Computed values

DD-PBE0 predicts that hydrogen interstitial (H_i) in amorphous In-Y oxide with In:Y = 5:1 (averaged across sites) (remark: a learned potential made the glass; not checked against measurements) has a thermodynamic transition level (+1/-1) below E_C (only the hydride considered at q = -1) of -0.61 eV.
HISS predicts that one F atom replacing one O atom in amorphous In-Ga-Zn oxide (In:Ga:Zn atomic ratio 1:1:2) (O site originally coordinated by three Zn (1.93, 2.01, 2.11 Å) and one In (2.08 Å)) (remark: a learned potential made the glass; not checked against measurements; one site in one model; one of its charges may have a lower form; includes a lasting rearrangement of the glass) has a transition level ε(−/+) measured down from the CBM of -0.08 eV.
DFT (r2SCAN) gives interstitial oxygen in amorphous indium gallium zinc oxide (In:Ga:Zn = 1:3:2) (at a site where it rests at charge 0 as a peroxide ion, with O bonded to Ga at 1.94 Å, Ga at 2.12 Å, and O bonded to Zn at 2.02 Å, Ga at 2.16 Å, Zn at 2.19 Å) (remark: a learned potential made the glass; not checked against measurements, and a related check on crystals missed; the RPA puts such levels lower in energy; one site in one model) a transition level ε(2−/0) measured down from the CBM of 1.54 eV.
HISS gives interstitial O in amorphous In2O3 (at a site where it rests at charge 0 as a peroxide ion, with O bonded to In at 2.17 Å, In at 2.46 Å, In at 2.46 Å, and O bonded to In at 2.12 Å, In at 2.22 Å) (remark: a learned potential made the glass; not checked against measurements, and a related check on crystals missed; a single hole may be bound too weakly; one site in one model; may include the glass's own relaxation) a transition level ε(2−/−) measured down from the CBM of 1.45 eV and a transition level ε(2−/−) measured from the VBM of 1.48 eV.
hybrid DFT (HSE06) predicts that interstitial Ru in 2H-MoS2 (P63/mmc) (remark: a lower state may be missing; less sure for a partly filled d or f shell; a charge may not be stable; this method missed its lab check) has a transition level ε(2−/−) measured down from the CBM of 0.08 eV.
DFT (r2SCAN) predicts that interstitial O in a-InGaZnO4 at a reduced density of 5.24 g/cm³ (at a site where it rests at charge 0 as a peroxide ion, with O bonded to Zn at 1.96 Å, Zn at 2.10 Å, In at 2.23 Å, and O bonded to Zn at 2.01 Å, In at 2.32 Å) (remark: a learned potential made the glass; not checked against measurements, and a related check on crystals missed; a single hole may be bound too weakly; one site in one model; a lower form exists) has a transition level ε(2−/−) measured down from the CBM of 1.18 eV and a transition level ε(2−/−) measured from the VBM of 0.37 eV.
HISS predicts that fluorine incorporated in place of oxygen in an amorphous Ga-Zn-O network (Ga-to-Zn ratio of 1 to 1) (O site originally coordinated by two Ga at 1.92 and 1.96 Å and two Zn at 2.00 and 2.21 Å) (remark: a learned potential made the glass; not checked against measurements; one site in one model) has a transition level ε(−/+) measured down from the CBM of 0.02 eV.
hybrid DFT (HSE06) predicts that interstitial O in amorphous Ga-Zn oxide (Ga:Zn = 5:1) (at a site where it rests at charge 0 as a peroxide ion, with O bonded to Ga at 1.92 Å, Ga at 2.02 Å, and O bonded to Zn at 1.99 Å, Ga at 2.05 Å) (remark: a learned potential made the glass; not checked against measurements, and a related check on crystals missed; the RPA puts such levels lower in energy; one site in one model) has a transition level ε(2−/0) measured down from the CBM of 1.90 eV.
DD-RSH-CAM gives Br on Se's site in α-GeSe (Pnma) (remark: a charge may not be stable; this method missed its lab check) a transition level ε(−/+) measured down from the CBM of 0.04 eV.
HSE06 (relaxed in HSE06) gives H_O in a-InTiO (In:Ti = 5:1) (averaged across sites) (remark: a learned potential made the glass; not checked against measurements; the RPA puts such levels lower in energy; single trapped electrons weren't searched, and may be lower in hybrids; some of its traps are shallow in r2SCAN, and may ionise in a larger cell; leaves out sites that trap nothing; at some sites another trap is over 1 eV lower) a transition level ε(−/+) measured down from the CBM of -0.72 eV and a +1/-1 defect level depth below the conduction band edge (positive = below E_C), after any hop to a lower-energy site in each charge state of -0.82 eV.
HISS gives O vacancy in amorphous In–W–O with a cation ratio In:W of 5:1 (averaged across sites) (remark: a learned potential made the glass; not checked against measurements; single trapped electrons weren't searched, and may be lower in hybrids; leaves out sites that trap nothing; at some sites another trap is over 1 eV lower) a transition level ε(0/2+) measured down from the CBM of 0.23 eV, a +2/0 defect level depth below the conduction band edge (positive = below E_C), after any hop to a lower-energy site in each charge state of 0.06 eV and an ε(+2/0) referenced downward from E_CBM, both charge states constrained to one site of 0.56 eV.
DD-RSH-CAM gives an In-for-Si substitution (InSi) in sinoite (disilicon dinitride oxide) (remark: a lower state may be missing; the host's gap may be too wide; this method missed its lab check) a transition level ε(3−/−) measured down from the CBM of 1.29 eV.
r2SCAN+rVV10 + SOC predicts that zirconium ad-atom on a free-standing single sheet of hexagonal BN (remark: the electrons may not be bound; the conduction band edge is a weakly bound state; its spin or shape changed in this method; such values missed their lab check) has a transition level ε(−/0) measured down from the CBM of 0.29 eV.
DD-PBE0 gives hydrogen interstitial (H_i) in amorphous In-Si oxide with In:Si = 14:1 (averaged across sites) (remark: a learned potential made the glass; not checked against measurements) a thermodynamic transition level (+1/-1) below E_C (only the hydride considered at q = -1) of -1.12 eV.
HSE06 (relaxed in HSE06) gives interstitial hydrogen in amorphous indium gallium magnesium oxide (In:Ga:Mg = 1:1:1) (realization no. 5 of the 154-atom cell) (remark: a learned potential made the glass; not checked against measurements; the RPA puts such levels lower in energy) a conduction band minimum minus the (+1/-1) transition level from the lowest formation energy over sites in each charge state (only the hydride included for -1) of -0.79 eV and a (+1/-1) charge transition level below the conduction band minimum, between the most stable site of each charge state of -0.43 eV.
hybrid DFT (HSE06) predicts that interstitial H in amorphous In-W oxide (In:W = 14:1) (mean over sites) (remark: a learned potential made the glass; not checked against measurements; the RPA puts such levels lower in energy; single trapped electrons weren't searched, and may be lower in hybrids) has a thermodynamic transition level (+1/-1) below E_C (only the hydride considered at q = -1) of -1.16 eV.
DFT (r2SCAN) gives oxygen interstitial (O_i) in amorphous In-Zn oxide with In:Zn = 1:3 (at a site where it relaxes in charge state 0 to a peroxide ion, with O–Zn bonds of 1.98, 2.04 and 2.42 Å on one O and 1.98 and 2.04 Å on the other) (remark: a learned potential made the glass; not checked against measurements, and a related check on crystals missed; a single hole may be bound too weakly; one site in one model; includes a lasting rearrangement of the glass) a transition level ε(−/0) measured down from the CBM of 0.21 eV, a transition level ε(2−/−) measured down from the CBM of 0.67 eV, a transition level ε(−/0) measured from the VBM of 0.75 eV and a transition level ε(2−/−) measured from the VBM of 0.30 eV.
DFT (r2SCAN) gives interstitial oxygen in amorphous indium gallium zinc oxide (In:Ga:Zn = 2:1:1) (site hosting a peroxo group at defect charge 0, one O having Ga and In neighbors at 2.01 and 2.18 Å respectively, its partner three In at 2.20, 2.21 and 2.60 Å) (remark: a learned potential made the glass; not checked against measurements, and a related check on crystals missed; a single hole may be bound too weakly; one site in one model; includes a lasting rearrangement of the glass) a transition level ε(2−/−) measured down from the CBM of 1.00 eV and a transition level ε(2−/−) measured from the VBM of 0.39 eV.
hybrid DFT (HSE06) gives oxygen vacancy (V_O) in amorphous indium gallium tin oxide with In:Ga:Sn = 4:1:1 (average over 3 sites, each O site surrounded by 2 In + 1 Ga) (remark: a learned potential made the glass; not checked against measurements; the RPA puts such levels lower in energy; leaves out sites that trap nothing; some of its traps are shallow in r2SCAN, and may ionise in a larger cell) a transition level ε(0/2+) measured down from the CBM of -0.37 eV, a +2/0 defect level depth below the conduction band edge (positive = below E_C), after any hop to a lower-energy site in each charge state of -0.65 eV and an ε(+2/0) referenced downward from E_CBM, both charge states constrained to one site of -0.07 eV.
HSE06 (relaxed in HSE06) predicts that F on O's site in amorphous Ga-Zn oxide (Ga:Zn = 1:2) (mean over sites) (remark: a learned potential made the glass; not checked against measurements; some of its traps are shallow in r2SCAN, and may ionise in a larger cell) has a transition level ε(−/+) measured down from the CBM of -0.34 eV.
hybrid DFT (HSE06) predicts that a Ru-for-Ge substitution (RuGe) in α-quartz germanium dioxide (remark: less sure for a partly filled d or f shell; the host's gap may be too narrow) has a transition level ε(−/0) measured down from the CBM of 0.81 eV.
DFT (r2SCAN) gives fluorine incorporated in place of oxygen in an amorphous In-Zn-O network (In-to-Zn ratio of 1 to 5) (O site, originally CN = 4 with r(O–Zn) = 1.93, 1.99, 2.04, 2.07 Å) (remark: a learned potential made the glass; not checked against measurements; one site in one model; one of its charges may have a lower form; in a larger cell the conduction band may take its electrons) a transition level ε(−/+) measured down from the CBM of -1.50 eV.
hybrid DFT (HSE06) predicts that O vacancy in amorphous In–Ga–O with a cation ratio In:Ga of 1:2 (realization no. 4 of the 180-atom cell) (remark: a learned potential made the glass; not checked against measurements; the RPA puts such levels lower in energy) has a (+2/0) charge transition level below the conduction band minimum, between the most stable site of each charge state of -0.27 eV.
hybrid DFT (HSE06) gives O vacancy in amorphous In–Sn–O with a cation ratio In:Sn of 5:1 (average over 4 sites, each O site surrounded by 3 In + 1 Sn) (remark: a learned potential made the glass; not checked against measurements; the RPA puts such levels lower in energy; some of its traps are shallow in r2SCAN, and may ionise in a larger cell; leaves out sites that trap nothing; at some sites another trap is over 1 eV lower) an ε(+2/0) referenced downward from E_CBM, both charge states constrained to one site of -1.08 eV.
HISS predicts that O vacancy in amorphous In–Si–O with a cation ratio In:Si of 5:1 (averaged across sites) (remark: a learned potential made the glass; not checked against measurements; leaves out sites that trap nothing, so probably too deep for the whole film; some of its traps are shallow in r2SCAN, and may ionise in a larger cell) has a transition level ε(0/2+) measured down from the CBM of -0.28 eV, a +2/0 defect level depth below the conduction band edge (positive = below E_C), after any hop to a lower-energy site in each charge state of -0.47 eV and an ε(+2/0) referenced downward from E_CBM, both charge states constrained to one site of -0.11 eV.
HISS gives F on O's site in amorphous In-Ga-Zn oxide (In:Ga:Zn = 3:1:2) (at an O site originally bonded to In at 2.08 Å, In at 2.16 Å, In at 2.20 Å, In at 2.28 Å) (remark: a learned potential made the glass; not checked against measurements; one site in one model; one of its charges may have a lower form) a transition level ε(−/+) measured down from the CBM of -0.45 eV.
hybrid DFT (HSE06) gives a Sn-for-S substitution (SnS) in CdI2-type hafnium disulfide (remark: a charge may not be stable) a transition level ε(−/0) measured down from the CBM of 0.08 eV.
hybrid DFT (HSE06) gives a Ta-for-Sc substitution (TaSc) in ordered Sc0.125Al0.875N (Cm, no. 8) (ordered phase of the alloy) (remark: spin-orbit coupling matters here, and is left out; less sure for a partly filled d or f shell; the host's gap may be too narrow) a transition level ε(−/0) measured down from the CBM of 0.20 eV.
HSE06 (relaxed in HSE06) predicts that interstitial O in amorphous In-Ga oxide (In:Ga = 2:1) (at a site where it rests at charge 0 as a peroxide ion, with O bonded to Ga at 2.07 Å, In at 2.31 Å, In at 2.55 Å, and O bonded to In at 2.14 Å, In at 2.19 Å) (remark: a learned potential made the glass; not checked against measurements, and a related check on crystals missed; the RPA puts such levels lower in energy; one site in one model) has a transition level ε(2−/0) measured down from the CBM of 0.83 eV.
hybrid DFT (HSE06) predicts that one N atom replacing one O atom in amorphous In-Ga-Zn oxide (In:Ga:Zn atomic ratio 1:4:1) (O site, d(Ga–O) = 1.85, 1.91, 2.01 Å in the defect-free cell) (remark: a learned potential made the glass; not checked against measurements, and a related check on crystals missed; the RPA puts such levels lower in energy; one site in one model; includes a lasting rearrangement of the glass) has a transition level ε(−/+) measured down from the CBM of 0.76 eV.
hybrid DFT (HSE06) predicts that interstitial H in amorphous Sn-Zn oxide (Sn:Zn = 1:1) (155-atom sample no. 3) (remark: a learned potential made the glass; not checked against measurements; the RPA puts such levels lower in energy) has a conduction band minimum minus the (+1/-1) transition level from the lowest formation energy over sites in each charge state (only the hydride included for -1) of -1.11 eV and a (+1/-1) charge transition level below the conduction band minimum, between the most stable site of each charge state of -0.32 eV.
rev-vdW-DF2 predicts that Mg_W in free-standing monolayer 2H-WSe2 (remark: such values missed their lab check) has a transition level ε(2−/−) measured down from the CBM of -0.12 eV.